Simulation summary

## gaseous V(NEtMe)4, name: tetrakis(ethylmethylamido)vanadium
B2GP-PLYP-D3(BJ)//ωB97X-D3(BJ) results
remark: not checked against measurements
VIE: 5.67 eV
IE_ad: 4.87 eV
EA_adiab: 0.20 eV
anion vertical detachment energy: 0.61 eV

## gaseous NbF3, name: niobium trifluoride
B2GP-PLYP-D3(BJ)//ωB97X-D3(BJ) results
remark: not checked against measurements; a ground state's spin is unsure
VIE: 8.67 eV
IE_ad: 8.29 eV
vertical electron affinity: 0.99 eV
EA_adiab: 1.06 eV
anion vertical detachment energy: 1.13 eV